First-principles data

| compound | case | functional | remark | thermodynamic charge-state transition energy (+1/-1) measured from the valence band top of 4H-SiC [eV] |
|---|---|---|---|---|
| near-interface H interstitial in nitrided SiO₂/4H-SiC on the polar faces | SiO₂/Si-face 4H-SiC(0001) after nitridation, within the amorphous SiO₂ layer 3.5 Å from interface 1, q = +1: bound to 1 O, q = -1: bound to 1 Si | TASK | one site in one model; its depth differs with its charge; the same calculation in HSE06 missed its lab check | 1.82 |